## a shorted capacitor of polar (Pca21) Hf0.5Zr0.5O2 (001) between RuAl(110) electrodes, 4 cation planes thick, ordered alloy, CsCl-type RuAl strained to fit the film, abrupt single-domain model, polarization counted from cubic fluorite, at the interface that the polarization points toward
r2SCAN+rVV10 results
remark: not checked against measurements; the film reconstructed here
number of contacts from film Zr to electrode Al, normalized by interface area: 6.3 per nm²
smallest interatomic separation between film-side Zr and electrode-side Al: 2.79 Å
mean contact distance d(Zr_film–Al_electrode): 3.04 Å
number of contacts from film Hf to electrode Al, normalized by interface area: 6.3 per nm²
smallest interatomic separation between film-side Hf and electrode-side Al: 2.81 Å
mean contact distance d(Hf_film–Al_electrode): 3.18 Å